Calculated properties

Within PBE0-D3(BJ)/SMD//B3LYP-D4 with 12 explicit outer waters, the one-electron reduction of aqueous [TiF4(H2O)2] to [TiF4(H2O)2]⁻ (remark: the method's mean absolute error on like measurements is 0.19 V) is found to have a standard reduction potential on the SHE scale of -0.15 V. Within r2SCAN+rVV10//rev-vdW-DF2, the elementary step RuF2* → RuF* + F* at the Al/Ru-terminated (110) surface of RuAl (remark: this method puts whole depositions too far uphill; the slab's lower magnetic state isn't used) is found to have a Δ_rE for separately adsorbed species of -0.02 eV. layered hexagonal (held flat) AlN with Li on 4.17% of the cation sites and Hf on 8.33% of the cation sites (stress-free, one quasi-random Al42Hf4Li2N48 cell) was studied in DFT (PBEsol) (remark: not checked against measurements), where its a-axis length equals 3.350 Å and its unit-cell parameter c equals 4.189 Å. A Si–vacancy defect pair (Si_Al–Va_Al) in zinc-blende AlAs (charge state -2) was studied in r2SCAN meta-GGA (remark: leaves out electrons in basins with no nucleus), where its atoms-in-molecules (AIM) charge of one arsenic atom 4.2 Å from the defect's center equals -1.69 e, its 2-atom average of the Al net atomic charge (Bader) at 4.4 Å from the defect center equals 1.96 e, its 4-atom average of the Al net atomic charge (Bader) at 5.2 Å from the defect center equals 1.97 e and its atoms-in-molecules (AIM) charge of one aluminum atom 5.9 Å from the defect's center equals 1.97 e. Within r2SCAN meta-GGA, CuScP2Se6 monolayer, CuInP2S6 structure type (P up, relaxed from a polar starting geometry) (remark: not checked against measurements; another form is lower than the polar one) is found to have a lattice parameter of 6.442 Å, a vertical distance between the topmost and bottommost atoms of 3.52 Å, a 2D electric polarization along the upward surface normal of 4.52 pC/m and an out-of-plane electrostatic potential difference Δφ, vacuum above minus below of 0.510 V. Within r2SCAN meta-GGA, an In atom (with a share of the trapped electrons; neighbours O at 2.10, 2.10, 2.44 and 2.47 Å; nearest metal Ga at 2.66 Å; 1.86 Å from the defect) at an O vacancy (charge 0; the missing O was bonded to 1 In and 2 Ga; nearest metals Ga at 1.6 Å, In at 1.9 Å, Ga at 2.4 Å, Zn at 2.8 Å and In at 3.6 Å) in non-crystalline In–Ga–Zn oxide with [In]:[Ga]:[Zn] = 1:2:1 (remark: not checked against measurements; a learned potential made the glass; with the core hole its sign may differ) is found to have an initial-state In 1s binding energy relative to the average for indium in the defect-free film of 0.40 eV and an initial-state indium 1s core-electron binding energy minus that of the same atom without the defect of 0.00 eV. the aqueous reaction Zr(OSiH3)2(OH)-OSiH3 + HF (Zr–O cleavage, Zr silicate cluster model) (3 additional explicit water molecules, 1 M etchant, pathway in which the metal first binds the incoming group) was studied in PBE0-D3(BJ)/SMD//B3LYP-D4 (remark: this method missed its lab check; the metal has fewer neighbors than in many solids, so may react far more easily than its film; the metal may hold too few waters; ωB97M-V's barriers on metals are below measured ones; forms with a further bridge, which can be much lower, were left out), where its Gibbs free energy barrier at 25 °C (largest rise from the reactants or any preceding minimum) equals 48.7 kJ/mol and its log10 k (Eyring, per bond, k in s⁻¹, 25 °C, 1 M etchant) equals 4.3. Within r2SCAN meta-GGA, an O atom (bonded to 2 In and 1 Ga; 3.91 Å from the defect) at interstitial H (charge -1; as a hydroxyl; nearest metals Ga at 2.3 Å, Zn at 2.4 Å, In at 3.0 Å, Ga at 3.1 Å and In at 3.1 Å) in non-crystalline In–Ga–Zn oxide with [In]:[Ga]:[Zn] = 1:1:2 (remark: such values missed their lab check; a learned potential made the glass; it may ionize in a larger cell; metals trap two of the electrons, and in HSE06 such forms are almost never as stable as charge +1) is found to have a C_Q(¹⁷O) of 5.70 MHz and an electric-field-gradient (EFG) asymmetry η of 0.64. Within rev-vdW-DF2, Al(iPr-amd)I adsorbed on Al/Cu-terminated θ-CuAl2(101) (iPr-amd: N,N'-diisopropylacetamidinate) is found to have a longest C–N bond in the adsorbed species of 1.51 Å and a length of the Al–I bond in the adsorbed state of 2.54 Å. Within binary-encounter-Bethe (BEB) theory on Hartree-Fock orbitals with an ωB97M-V threshold, gaseous SiMe3(CF3) (name: trimethyl(trifluoromethyl)silane) (remark: not checked against measurements) is found to have a Maxwellian EII rate coefficient at kT_e = 2 eV of 1.2e-16 m³/s, a Maxwellian EII rate coefficient at kT_e = 3 eV of 1.4e-15 m³/s and a Maxwellian EII rate coefficient at kT_e = 5 eV of 1.2e-14 m³/s. Within rev-vdW-DF2, SiH(CH3)3 on Mo(110) with 10.7 preadsorbed F atoms per nm² (1.12 nm² surface supercell) (remark: the layer rearranges into a higher form than its reference, and a lower one may exist; the layer has a lower arrangement that the search missed) is found to have a smallest bond length between H of the adsorbate and Mo of the surface of 1.91 Å, a longest C–Si bond in the adsorbed species of 1.87 Å and a length of the Si–H bond in the adsorbed state of 1.60 Å. An O atom (bonded to 1 Ga and 2 Zn; 3.19 Å from the defect) at interstitial H (charge -1; as H on metal; nearest metals In at 2.0 Å, In at 2.0 Å, Ga at 2.6 Å, Zn at 3.2 Å and In at 3.3 Å) in non-crystalline In–Ga–Zn oxide with [In]:[Ga]:[Zn] = 2:3:1 was studied in LAK on r2SCAN geometries (remark: such values missed their lab check; a learned potential made the glass; usually not the lowest form at this charge), where its C_Q(¹⁷O) equals 5.18 MHz. An O atom (bonded to 4 Zn; 2.98 Å from the defect) at an O vacancy holding one H (charge +1; as H on metal; the missing O was bonded to 2 In and 2 Zn; nearest metals Zn at 1.9 Å, Zn at 2.2 Å, In at 2.4 Å, In at 2.4 Å and Zn at 3.1 Å) in indium zinc oxide (amorphous, 1 In per 3 Zn) was studied in r2SCAN meta-GGA (remark: not checked against measurements; a learned potential made the glass; without the cell's charged background, about 0.2 eV higher per unit of positive charge; with the core hole its sign may differ), where its initial-state O 1s binding energy relative to the average for oxygen in the defect-free film equals 0.24 eV and its initial-state oxygen 1s core-electron binding energy minus that of the same atom without the defect equals 0.04 eV. Li on Al's site next to a vacancy of N in wurtzite AlN (P63mc) (charge +2, spin 1/2, about Cs symmetry, nucleus: N with 3 Al at 1.88 to 1.90 Å and 1 Li at 2.20 Å, with the most spin) was studied in r2SCAN on HSE06 geometries (remark: in a test radical the isotropic part was over 25% off the all-electron value), where its isotropic hyperfine parameter A_iso of ¹⁴N equals 36.1 MHz and its ¹⁴N anisotropic hyperfine constant b (A∥ = a + 2b) equals 29.9 MHz. a bilayer of GaSe-type GaInS2 (S-Ga-In-S from the bottom) on GaSe in AbbA CbbC stacking (bottom-up stacking notation, uppercase anions, strained into a commensurate 1×1 cell) was studied in r2SCAN+rVV10 (remark: not checked against measurements), where its valence-band maximum (VBM) energy referenced to the upper vacuum level, at a fraction 0.14 of the path from Γ to K equals -6.278 eV, its VBM weight on layer 1 from the bottom equals 70 %, its VBM weight on layer 2 from the bottom equals 30 %, its E_CBM(Γ) − E_vac (top side) equals -4.493 eV, its layer 1 character of the conduction-band minimum (bottom layer = 1) equals 9 % and its layer 2 character of the conduction-band minimum (bottom layer = 1) equals 91 %. Os_i diffusion in tetragonal Ta4N3 (I4/mmm) (vacancy-ordered B1 superstructure) was studied in PBEsol on r2SCAN geometries (remark: not checked against measurements), where its migration barrier within the (001) plane equals 3.14 eV, its E_m (3D), upper bound equals 3.92 eV and its formation energy of the highest transition state for Os migration, referenced to bulk Os equals 10.18 eV. Within harmonic transition-state theory on RPBE//rev-vdW-DF2, CH4(ad) → CH3(ad) + H(ad) on Al/Co-terminated CoAl(110) precovered with AlCl at 4.4 × 10¹⁴ cm⁻² (0.91 nm² surface supercell) (remark: the program warned about an electronic state; the reactant is unbound in this method, so this means little) is found to have a log10 of the rate constant of the forward reaction in s⁻¹ at 200 °C of 2.4, a log10 of the rate constant of the forward reaction in s⁻¹ at 300 °C of 3.8 and a log10 of the rate constant of the forward reaction in s⁻¹ at 400 °C of 4.8. the gas-phase reaction Hf(N(CH3)2)3Cp + cyclo[NHSiH2NHSiH2] → Hf(NHSiH2NHSiH2(cyclo[CHCHCHCHCH]))(N(CH3)2)3 (second reactant: a molecular model of a silazane ring of two Si; surface modeled: silicon nitride) was studied in ωB97X-D3(BJ) (remark: the new group bends back onto the metal, which a surface may not allow), where its internuclear distance R(Hf-C) of the ruptured bond in the reaction product equals 5.23 Å, its residual Hf···C Mayer bond order in the product after cleavage of that bond equals 0.00, its interatomic distance R(Hf-N) of the newly created bond in the product equals 2.11 Å, its Mayer bond order of the new Hf-N bond in the product equals 0.92, its interatomic distance R(Si-C) of the newly created bond in the product equals 1.91 Å and its Mayer bond order of the new Si-C bond in the product equals 0.90. An ordered monolayer of the carboxylic acid C12H22O2 (R-COOH → RCOO* + ½ H2, R = undec-10-enyl) on Ag(111) (clean surface) (4.63 × 10¹⁴ molecules/cm², 1 per cell) was studied in rev-vdW-DF2, where its n(gauche) for the tail bonds equals 0 per cell, its mean number of adsorbate–substrate bonds equals 3 per molecule and its average O–Ag bond length (molecule–surface) equals 2.34 Å. Within r2SCAN+rVV10, (Mg, Ge)-codoped w-GaN with Mg on 4.17% and Ge on 4.17% of cation sites (zero stress, single Ga44Mg2Ge2N48 SQS, lowest-energy unconstrained switching path found, 48 f.u. reversed) is found to have a V‡ per cation site of 23.26 Å3, an axial ratio c/a at the transition state of 1.650 and a theoretical band gap (at the transition state) of 2.2 eV. Within r2SCAN meta-GGA, Zn on Al's site in Ga7AlAs8 (F-43m) (an ordered alloy) is found to have a net atomic charge of Zn from Bader analysis, defect charge state -1 of 0.58 e. one Cl atom on free-standing monolayer 1H-MoS2 with one S vacancy in the upper face (at the transition state for passing through) was studied in r2SCAN+rVV10 (remark: bonds of the sheet break open; new bonds form within the sheet; the guest pulls one of the sheet's atoms from its place), where its net spin magnetisation equals 1 Bohr magnetons, its maximum magnitude of an atomic moment opposed to the main moment, PAW-sphere integrated equals 0.13 Bohr magnetons and its m_max in the PAW sphere equals 0.80 Bohr magnetons. Within r2SCAN meta-GGA, an ordered alloy with La on 1 of 16 W sites in W (Im-3m) (neutral W15La cell of symmetry Pm-3m, in tension along [100], other stresses relaxed) is found to have a relative change in volume ΔV/V_0 under 15% tensile strain of 5.6 %. Within r2SCAN meta-GGA, an O atom (bonded to 1 In, 2 Ga and 1 Zn; 2.57 Å from the defect) at an O vacancy (charge 0; the missing O was bonded to 1 In, 2 Ga and 1 Zn; nearest metals Ga at 1.5 Å, Zn at 1.7 Å, Ga at 2.3 Å, In at 2.3 Å and Ga at 3.5 Å) in amorphous In-Ga-Zn oxide (In:Ga:Zn = 1:4:1) (remark: not checked against measurements; a learned potential made the glass; with the core hole its sign may differ) is found to have an initial-state O 1s binding energy relative to the average for oxygen in the defect-free film of 0.30 eV and an initial-state oxygen 1s core-electron binding energy minus that of the same atom without the defect of 0.24 eV. The P interstitial (P_i) in h-BN was studied in r2SCAN+rVV10 (remark: the spin is unsure; a lower state may be missing), where its number of unpaired electrons in the -3 charge state equals 0.0. Within HSE06 hybrid DFT, S on C's site in C (Fd-3m) (charge +1, spin 1/2, about C3v symmetry, nucleus: C with 4 C at 1.53 to 1.55 Å, 3.9 Å from the atom with the most spin, mean of 6 alike) is found to have a smallest-magnitude principal value of the ¹³C hyperfine tensor of 6.67 MHz, a principal ¹³C hyperfine coupling constant of intermediate magnitude of 6.73 MHz, a principal ¹³C hyperfine coupling constant of largest magnitude of 8.32 MHz and a core polarisation term of the ¹³C isotropic HFCC of -0.18 MHz. A B–Sn defect pair (B_Ga–Sn_Ga) in zinc-blende GaAs (charge +1, atom: As with 1 B at 2.17 Å, 2 Ga at 2.51 Å and 1 Sn at 2.63 Å, 2.2 Å from the defect) was studied in r2SCAN ΔSCF (remark: such values missed their lab check; one k-point can split like atoms by about 0.3 eV), where its As 3d XPS chemical shift relative to the defect-free host equals 0.68 eV, its initial-state term of ΔE_B(As 3d) (defective minus perfect crystal) equals 0.75 eV and its final-state term of the As 3d CLS (referenced to the defect-free bulk) equals -0.07 eV. Within ωB97M-V//ωB97X-D3(BJ), gaseous PdF(acac)⁺ (cation of: (acetylacetonato)fluoropalladium) is found to have a spin multiplicity of the ground state of 2. Ga on Si's site at the Si core of the Frank partial of vacancy type in SiC (P63mc) (4H polytype, Burgers vector 1/4[0001], line along ⟨11-20⟩, fault plane (0001), lowest core structure found, one defect per 12.3 Å of line) was studied in r2SCAN meta-GGA (remark: this method missed its lab check in Si; the clean core has a lower form, which was corrected for), where its binding energy to the dislocation (positive = attractive) for a mid-gap Fermi level, charge state 0 at the core and -1 in the bulk equals 1.00 eV, its E_b to the dislocation (q = 0, E_b > 0 attractive) equals 2.18 eV and its E_b to the dislocation (q = -1, E_b > 0 attractive) equals 0.73 eV. SiHCl2 on Si-terminated TaSi2(10-12) with 17.7 Ta atoms per nm² preadsorbed (1.53 nm² surface supercell) was studied in rev-vdW-DF2 (remark: an adsorbed state may be short-lived; the layer has a lower arrangement that the search missed), where its net atoms-in-molecules (AIM) charge of the adsorbate equals -0.92 e, its work-function difference between the surface with and without the adsorbate equals 0.38 eV and its largest harmonic frequency of the adsorbed species equals 1415 cm⁻¹. a single Co adatom on Al(111) with Ag in a quarter of its top layer was studied in r2SCAN+rVV10 (remark: this method missed its lab check on metal adatoms; a lower site may have been missed; functionals disagree on its spin; the added element's arrangement is assumed; one such structure, met by chance), where its adsorption energy from the isolated gas-phase atom, surface-incorporated or rearranged configuration equals -4.499 eV. CH3OH* dissociation into CH3* and OH* on Cl-precovered Ir(111) (7.8 Cl/nm²) (1.03 nm² surface supercell) was studied in harmonic transition-state theory on r2SCAN+rVV10//rev-vdW-DF2 (remark: the same calculation in rev-vdW-DF2 missed its lab check on clean surfaces' barriers; the search may have missed a lower arrangement of the layer; a lower path, on which other bonds change too, may exist), where its log10 γ (reaction probability per gas-phase collision with the surface, no blocking by the layer, 300 °C) equals -22.2.